Computed values

[HSE06-D3(BJ)//r2SCAN+rVV10] amorphous SiO2 with 4.1 OH/nm², reaction O-[C3H9Si]* + TaCl5 → O-TaCl4* + [C3H9Si]Cl at a full inhibitor layer of (dimethylamino)trimethylsilane (bound by SiMe3(NMe2) + H* → SiC3H9* + C2H7N; 2.8 per nm²), surface cell area 1.45 nm² (remark: not checked against measurements; one patch of a glass that a learned potential made; the slab has a lower form): reaction energy (from the separated reactants to the adsorbed products) = -0.26 eV, reaction energy (from the separated reactants to the separated products) = -0.63 eV
[r2SCAN+rVV10//rev-vdW-DF2] Al(CH3)F* → Al(CH3)* + F* on Mo(321) (remark: this method puts whole depositions too far uphill): reaction energy (each species adsorbed separately) = -0.42 eV
[optB88-vdW//rev-vdW-DF2] reaction Ni(tmeda)Cl2* + Si* → Ni(tmeda)Cl* + SiCl* on Ni-terminated δ-Ni2Si(100) (axes b < a < c), tmeda: tetramethylethylenediamine (remark: this method puts whole depositions too far uphill; the surface itself rearranges): reaction energy (each species adsorbed separately) = -1.00 eV
[HSE06-D3(BJ)//r2SCAN+rVV10 with a CCSD(T) cluster correction] H–Si(110) (every top-layer Si singly H-terminated), reaction Si-H* + SnCl4 → Si-Cl* + SnHCl3, surface cell area 1.25 nm² (remark: not checked against measurements): reaction energy (from the separated reactants to the adsorbed products) = -0.58 eV, reaction energy (from the separated reactants to the separated products) = -0.21 eV, desorption energy of the gaseous product = 0.37 eV
[rev-vdW-DF2] reaction Rh(CH2CHCHCH2)(Cp)* → Rh(cyclo[CCHCHCHCH])(CH2CHCHCH2)* + H* on Rh(111) (remark: this method puts whole depositions too far uphill): reaction energy (each species adsorbed separately) = -0.86 eV
[RPBE//rev-vdW-DF2] reaction Al(CH3)* → Al* + CH3* on Al/Ni-terminated NiAl(110) precovered with 12.8 Al per nm², supercell area of 0.94 nm² (remark: this method puts whole depositions too far uphill; the surface itself rearranges): reaction energy (each species adsorbed separately) = 0.22 eV
[RPBE//r2SCAN+rVV10] pristine SrO-terminated (001) facet of SrTiO3 in its tetragonal phase, etch step COF2(g) → COF (on 1 O and 2 Sr) + F (on 3 Sr and 1 Ti) (COF2 breaking its C-F bond), 1.21 nm² supercell (remark: not checked against measurements): reaction energy (from the separated reactants to the product) = -3.43 eV
[HSE06-D3(BJ)//r2SCAN+rVV10] bare In0.5Ga0.5As(110), etch step *AsH2 + *AsH → *As + AsH3(g) (AsH3 forming from AsH2 and a neighbouring AsH; once the site has reacted with 3 HF), 1.46 nm² cell (remark: not checked against measurements; the alloy is an ordered stand-in; the initial surface may have a lower form): reaction energy (to the separated products) = 1.79 eV, reaction energy (to the adsorbed products, before desorption) = 0.72 eV
[RPBE//rev-vdW-DF2] the reaction Ta(CH3)Cl* → Ta(CH3)* + Cl* on N-terminated ε-TaN(10-11) (remark: this method puts whole depositions too far uphill): reaction energy (each species adsorbed separately) = 0.11 eV
[r2SCAN+rVV10] clean Cu(111) surface, reaction RuO4 → RuO4* (between the inhibitors) at a full inhibitor layer of butanoic acid (bound by nPrCOOH → C4H7O2* + ½ H2; 6.1 per nm²), less one molecule per cell,, surface cell area 1.48 nm² (remark: not checked against measurements; the inhibitors move aside, over an unknown barrier): reaction energy (from the separated reactants to the adsorbed products) = -3.30 eV
[RPBE//rev-vdW-DF2] the reaction CHCHCCHCH* → CHCHC* + C2H2* on Si-terminated PtSi(011) (axes b < a < c) (remark: not checked against measurements): reaction energy (each species adsorbed separately) = 1.37 eV
[RPBE//rev-vdW-DF2] reaction MoOCl4* + SiH3* → MoOCl3* + SiH3Cl* on Mo/Si-terminated tetragonal MoSi2(110) (remark: this method puts whole depositions too far uphill): reaction energy (each species adsorbed separately) = -0.53 eV
[r2SCAN+rVV10] clean Co(0001) surface, reaction Hf(NMe2)4 → C8H23HfN4* + H* (by C-H scission; Hf(NMe2)4 = tetrakis(dimethylamido)hafnium) at a full inhibitor layer of 3-hexyne (bound by hexyne → C6H9* + ½ H2; 3.4 per nm²), surface cell area 1.47 nm² (remark: not checked against measurements; a product has no bond to the surface, and might desorb): reaction energy (from the separated reactants to the adsorbed products) = 0.34 eV
[PBE0-D3(BJ) on r2SCAN+rVV10 geometries] amorphous Y2Si2O7, reaction Y-O + H2O → Y-OH + H-O of one molecule with one Y-O bond, at one 2.26 Å bond picked for a low product, with the attacked Y bonded to 8 O, and the leaving O to 1 Si and 2 Y at angles of 98° and 141° to the bond (remark: the same calculation in r2SCAN+rVV10 missed its lab check on reaction energies; a learned potential made the glass; other bonds change too; the search is unsure in glasses with a metal; the attacked bond doesn't fully break): reaction energy (from the free gas and the empty glass, negative if favourable) = -1.72 eV
[optB88-vdW//r2SCAN+rVV10] amorphous TiO2 with 4.1 OH/nm², reaction O-H* + MoCl5 → O-MoCl4* + HCl at a full inhibitor layer of 3-hexyne (bound by hexyne + H* → C6H11*; 2.7 per nm²), surface cell area 1.46 nm² (remark: not checked against measurements; one patch of a glass that a learned potential made): reaction energy (from the separated reactants to the separated products) = -1.05 eV
[optB88-vdW//rev-vdW-DF2] *CH3CHCH → *CH3CCH + *H on NiSi2(111) (Si-terminated) (remark: not checked against measurements): reaction energy (each species adsorbed separately) = 0.45 eV
[RPBE//rev-vdW-DF2] reaction Hacac* → acac* + H* on Ru/Si-terminated CsCl-type RuSi(110), Hacac: acetylacetone (enol), acac: acetylacetonate (remark: not checked against measurements): reaction energy (each species adsorbed separately) = -0.11 eV
[RPBE//r2SCAN+rVV10] chlorine-terminated Si(001)-2×1 surface, reaction SiH4(g) + Cl* → H* + SiH3Cl(g) (exchange with a surface group; the two bonds swap partners) at a surface Ge atom next to Ge, 2.36 nm² supercell (remark: not checked against measurements; other bonds change too): reaction energy (from the separated reactants to the separated products) = -0.39 eV, reaction energy (from the separated reactants to the adsorbed products, before desorption) = 0.69 eV
[optB88-vdW//rev-vdW-DF2] the reaction CH3CCH* → CH3C* + CH* on Al-terminated Al3Ti(110) (remark: not checked against measurements): reaction energy (each species adsorbed separately) = 0.25 eV
[r2SCAN+rVV10//rev-vdW-DF2] formation of MoO(NH3)* and OH* from MoO(NH3)(OH)* on the Mo/N-terminated (001) facet of β-phase Mo2N (remark: this method puts whole depositions too far uphill): reaction energy (each species adsorbed separately) = 1.07 eV
[PBE0-D3(BJ) on r2SCAN+rVV10 geometries] amorphous ZrO2, reaction Zr-O + H2 → Zr-H + H-O of one molecule with one Zr-O bond, at one 2.13 Å bond picked as typical, with the attacked Zr bonded to 6 O, and the leaving O to 3 Zr at angles of 110° and 143° to the bond (remark: the same calculation in r2SCAN+rVV10 missed its lab check on reaction energies; a learned potential made the glass; other bonds change too; the search is unsure in glasses with a metal; the attacked bond doesn't fully break): reaction energy (from the free gas and the empty glass, negative if favourable) = 1.41 eV
[rev-vdW-DF2] reaction Ru(C2H5)Cp(CO)2* + O* → Ru(cyclo[CCHCHCHCH])(C2H5)(CO)2* + OH* on Ru(10-11) (remark: this method puts whole depositions too far uphill; a ligand is bound by another atom than usual; a pose with a barely broken bond is lower): reaction energy (each species adsorbed separately) = -0.81 eV
[optB88-vdW//rev-vdW-DF2] the reaction SiH2N(C(CH3)(NCH(CH3)2))(CH(CH3)2)* → SiHN(C(CH3)(NCH(CH3)2))(CH(CH3)2)* + H* on Ni/Si-terminated NiSi(111) (remark: not checked against measurements; the surface itself rearranges): reaction energy (each species adsorbed separately) = -0.45 eV
[optB88-vdW//rev-vdW-DF2] SiH2Cl2_ads → SiHCl2_ads + H_ads on silicon-terminated tetragonal WSi2(112) (remark: not checked against measurements): reaction energy (each species adsorbed separately) = -1.23 eV